Calculated properties

When a Si dangling bond (backed by three Si, a model of the Pb1 centre) with added OH (charge 0; 0.1 Å into the amorphous Si4O5N2 from the interface; nearest its centre are O at 0.5 Å, H at 1.0 Å and Si at 1.3 Å) in a stack of Si4O5N2/Si(001) is calculated with PBEsol on HSE06 geometries (remark: atoms' shifts narrowly missed their lab check; one small model of the interface), the change in initial-state Si 2p binding energy caused by the defect at one atom 3.5 Å from its centre is 0.20 eV, the change in initial-state O 1s binding energy caused by the defect at one atom 3.7 Å from its centre is 0.01 eV, the change in initial-state Si 2p binding energy caused by the defect at one atom 3.7 Å from its centre is 0.09 eV, the change in initial-state O 1s binding energy caused by the defect at one atom 3.9 Å from its centre is 0.09 eV, the change in initial-state O 1s binding energy caused by the defect at one atom 4.1 Å from its centre is 0.04 eV and the change in initial-state N 1s binding energy caused by the defect at one atom 4.3 Å from its centre is 0.09 eV.